Simulation summary

When solid Cr(C7H5F3)(CO)3 (C7H5F3 has SMILES FC(F)(F)c1ccccc1) (molecular crystal, space group P21/c, 4 formula units per primitive cell) is calculated with r2SCAN+rVV10//rev-vdW-DF2 (remark: the same calculation in rev-vdW-DF2 missed its lab check on differences between like compounds; melting and decomposition are ignored; a free molecule wasn't fully relaxed; a very soft mode may overstate the entropy and pressure), the decimal logarithm of the saturated vapour pressure in Pa at 25 °C is -2.1, the decimal logarithm of the saturated vapour pressure in Pa at 75 °C is 0.6, the decimal logarithm of the saturated vapour pressure in Pa at 125 °C is 2.6 and the sublimation temperature T_sub at a vapour pressure of 1 mmHg is 385 K.
We ran DD-RSH-CAM on gadolinium substituting for gallium in ordered Ga₀.₈₇₅Al₀.₁₂₅As (space group F-43m, no. 216) (an ordered alloy, on the 24g site with 4 As neighbours at a mean 2.46 Å) and found that its only stable charge state is 0.00 e.
We ran r2SCAN+rVV10 on hexafluoroacetylacetone (enol) adsorbed on amorphous HfO2 with 6.7 F per nm² (coverage 0.84 per nm², intact) (remark: not checked against measurements; one small patch, and a learned potential made the glass; the surface is metastable, as it has a lower form; a bond of the surface opens) and found that its electronic adsorption energy ΔE_ads, exothermic negative is -1.48 eV.
When the cleavage of the Si–N bond by H₃PO₄ in water for the SiF₃-NHBH₂ cluster model of SiBN (3 further explicit waters, etchant at 1 mol/L, associative path) is calculated with PBE0-D3(BJ)/SMD//B3LYP-D4 (remark: this method missed its lab check; in ωB97M-V/SMD it lies below a neighboring minimum, so is no barrier from that side), the Gibbs free energy of TS3 (Si-N bond cleavage) relative to the separated reactants at 25 °C is 30.0 kJ/mol.
When solid Fe(C17H29)(P5) (C17H29 has SMILES CC(C)(C)c1cc(C(C)(C)C)[c-](C(C)(C)C)c1) (molecular crystal, space group P21/c, 4 formula units per primitive cell) is calculated with rev-vdW-DF2 (remark: this method missed its lab check on differences between like compounds; this functional's sublimation energies depend on the pseudopotentials), the E_sub (no ZPE or thermal corrections) is 137.1 kJ/mol, the ΔH_sub(298 K) estimated as ΔE_static − 2RT is 132.1 kJ/mol, the crystal dissociation energy into unrelaxed monomers is 140.6 kJ/mol and the molecular relaxation energy (gas-phase minimum minus isolated molecule at its crystal geometry) is -3.6 kJ/mol.
When a Ga atom (bonded to 5 O; 3.74 Å from the defect) at an O vacancy with one H 2.3 Å away (charge -1; as H on metal; the missing O was bonded to 1 In, 2 Ga and 1 Zn; the metals nearest to the vacant site are Ga at 1.6 Å, In at 1.7 Å, Ga at 2.5 Å, Zn at 2.6 Å and In at 3.7 Å) in amorphous In-Ga-Zn oxide (In:Ga:Zn = 1:2:1) is calculated with r2SCAN (remark: such values missed their lab check; a learned potential made the glass; metals trap two of the electrons, and in HSE06 such forms are almost never as stable as charge +1), the ⁷¹Ga quadrupole coupling constant (C_Q) is 22.9 MHz and the quadrupolar asymmetry is 0.40.
When RuSi (space group Pm-3m) (in uniaxial strain normal to (111), lateral lattice held) is calculated with r2SCAN, the true tensile stress at 1.2% strain is 4.29 GPa, the true tensile stress at 3% strain is 10.1 GPa and the true tensile stress at 6% strain is 17.8 GPa.
We ran r2SCAN on an O atom (bonded to 3 Ga; 3.46 Å from the defect) at an O vacancy (charge +2; the missing O was bonded to 4 Ga; nearest metals Ga at 2.1 Å, Ga at 2.2 Å, Ga at 2.3 Å, Ga at 2.5 Å and Ga at 3.4 Å) in amorphous Ga₂O₃ (remark: such values missed their lab check; a learned potential made the glass) and found that its ¹⁷O quadrupole coupling C_Q (eQV_zz/h) is 5.93 MHz and its quadrupolar asymmetry is 0.24.
We ran harmonic transition-state theory on rev-vdW-DF2 on the reaction Ti(C2H5)CpCl2* → TiCpCl2* + C2H5* on Al-terminated Al3Ti(110) (remark: this method missed its lab check on barriers; no saddle was found on the path) and found that its log10 of the reverse rate coefficient in s⁻¹ per surface site at 300 °C, for unit coverages of the reacting species is 4.1.
We ran HSE06 on a phosphorus-vacancy complex in Ge (net spin 0 μB at charge -1 and 1 μB at charge -2) (remark: the spin is unsure; depends on the cell's size; such values missed their lab check) and found that its structural relaxation energy of the q = -1 state from the atomic positions of the q = -2 state is 0.06 eV, its HR factor, q = -1, starting at the q = -2 geometry is 6.5, its effective phonon energy ħΩ in charge state -1, along the -1/-2 configuration coordinate is 9 meV, its structural relaxation energy of the q = -2 state from the atomic positions of the q = -1 state is 0.09 eV, its HR factor, q = -2, starting at the q = -1 geometry is 10 and its effective phonon energy ħΩ in charge state -2, along the -1/-2 configuration coordinate is 9 meV.
When bulk diffusion of Si in W is calculated with r2SCAN (remark: this method missed its lab check), the Em of the Si–vacancy complex on W sites is 2.02 eV.
We ran HSE06 on an In vacancy near the interface of In₀.₅Ga₀.₅As strained in-plane to the InP(001) lattice (5.1 Å into the In0.5Ga0.5As from interface 1, at a site bonded to 4 As) (remark: one site in one model; one charge is only metastable; the defect moves or rebonds away from this site; not converged with the cell's size; this method missed its lab check) and found that its +2/+1 CTL relative to the In₀.₅Ga₀.₅As VBM is -0.24 eV, its (+2/+1) charge transition level below the CBM of In₀.₅Ga₀.₅As is 0.75 eV, its +2/+1 CTL relative to the InP VBM is 0.23 eV, its (+2/+1) charge transition level below the CBM of InP is 1.09 eV, its +1/0 CTL relative to the In₀.₅Ga₀.₅As VBM is 0.81 eV and its (+1/0) charge transition level below the CBM of In₀.₅Ga₀.₅As is -0.30 eV.
We ran PBEsol on layered hexagonal (held flat) AlN with B on 16.7% of the cation sites and Lu on 16.7% of the cation sites (stress-free, one quasi-random Al32B8Lu8N48 cell) (remark: not checked against measurements) and found that its a-axis lattice constant is 3.279 Å and its c-axis lattice constant is 4.582 Å.
We ran HSE06 on a defect pair of boron substituting for silicon and aluminum substituting for silicon in HfSiO₄ (space group I4₁/amd, no. 141) (charge -1, spin 1/2, about Cs symmetry, nucleus: Si with 4 O at 1.63 to 1.64 Å, 4.15 Å from the atom with the most spin) (remark: the isotropic part lacks core polarization) and found that its isotropic ²⁹Si hyperfine parameter A_iso is 0.76 MHz and its ²⁹Si anisotropic HFCC A_aniso (A∥ = A_iso + 2A_aniso) is -0.18 MHz.
When a C atom (in C7H12HfNO; bonded to H, 2 C and Hf; one of 5 alike) of the adsorbed product of the step O-Hf(C5H5)(NMe2)2* + H2O → O-Hf(C5H5)(NMe2)(OH)* + HNMe2 (earlier: HfCp(NMe2)3 binds at O-H and loses NMe2 as HNMe2) on OH-terminated m-ZrO₂(001) (7.5 bridging OH nm⁻²) (coverage 0.93 per nm²) is calculated with HSE06 ΔSCF on r2SCAN+rVV10 geometries (remark: its lab check passed, but had no case like this; the product may have lower forms), the C 1s core-level binding energy (CLBE, from the surface's pre-adsorption vacuum level, aligned to one measured peak) is 289.77 eV.
We ran r2SCAN on Al on Ti's site next to interstitial H in rutile TiO2 (space group P42/mnm) (charge 0) and found that its net Bader charge of one oxygen atom located 1.0 Å from the centre of the defect is -1.39 e, its net Bader charge of one oxygen atom located 1.7 Å from the centre of the defect is -1.26 e, its net Bader charge of one oxygen atom located 2.1 Å from the centre of the defect is -1.28 e, its net Bader charge of one oxygen atom located 2.3 Å from the centre of the defect is -1.27 e, its net Bader charge of one titanium atom located 2.5 Å from the centre of the defect is 2.33 e and its net Bader charge of one oxygen atom located 2.7 Å from the center of the defect, for the lower-valued of 2 kinds of site there is -1.26 e.